Computed values

Task: estimate the DD-PBE0 on HSE06 geometries result for C on O's site next to Si on Zr's site in monoclinic ZrO2 (P21/c) (charge +3, spin 1/2, on the O site with 3 Zr at a mean 2.09 Å, about C1 symmetry, nucleus: Zr with 7 O at 2.03 to 2.35 Å, 3.37 Å from the atom with the most spin) (remark: the isotropic part lacks core polarization).
Answer: Zr-91 spin-dipolar hyperfine constant A_dip (A∥ = A_iso + 2A_dip) -1.07 MHz